Calculations on BaAgP (P63/mmc) with r2SCAN+rVV10 yield an a-axis lattice thermal conductivity at room temperature (r2SCAN, phonon BTE) of 4.26 W m⁻¹ K⁻¹, a lattice thermal conductivity along the b axis at room temperature (BTE, r2SCAN) of 4.26 W m⁻¹ K⁻¹, a κ_L,c(300 K) from DFT (r2SCAN) + phonon BTE of 4.36 W m⁻¹ K⁻¹, a r2SCAN BTE mean free path Λ_50 at 50% thermal conductivity accumulation at room temperature of 22.4 nm, a lattice contribution to the thermal conductivity at room temperature (directional average, single isotope per element, r2SCAN + BTE) of 4.34 W m⁻¹ K⁻¹ and a four-phonon scattering fraction for heat-carrying modes at room temperature from the Boltzmann transport equation with r2SCAN of 13.0 %. Calculations on dilead trioxide (Pb2O3) (P2_1/c, #14) with r2SCAN yield an a-axis lattice thermal conductivity at room temperature (r2SCAN, phonon BTE) of 1.79 W m⁻¹ K⁻¹, a lattice thermal conductivity along the b axis at room temperature (BTE, r2SCAN) of 2.14 W m⁻¹ K⁻¹, a κ_L,c(300 K) from DFT (r2SCAN) + phonon BTE of 2.06 W m⁻¹ K⁻¹, a r2SCAN BTE mean free path Λ_50 at 50% thermal conductivity accumulation at room temperature of 17.4 nm, a lattice contribution to the thermal conductivity at room temperature (directional average, single isotope per element, r2SCAN + BTE) of 1.99 W m⁻¹ K⁻¹ and a four-phonon scattering fraction for heat-carrying modes at room temperature from the Boltzmann transport equation with r2SCAN of 8.5 %.